Formula & Case & Functional & Remark & Result \\
\hline
wurtzite GaN with B on 8.33% of the cation sites & (0001) film at -1% biaxial strain, one quasi-random Ga44B4N48 cell, uniform polarization reversal through the layered hexagonal structure & HSE06 on r2SCAN+rVV10 geometries & - & calculated band gap (at the transition state) 3.6 eV \\
alpha-beryllium oxide & point defect Ge$_{\mathrm{Be}}$, +2 charge state, 1 × 10²⁰ defects per cm³, at 300 K within the relaxation time approximation, excluding scattering by free carriers & r2SCAN + T-matrix and Boltzmann transport & this method missed its lab check on dopants that give free carriers; the defect's scattering is probably a little low & phonon frequency (below which 50% of the heat is carried) 10 THz; phonon mean free path (below which 50% of the heat is carried) 40 nm \\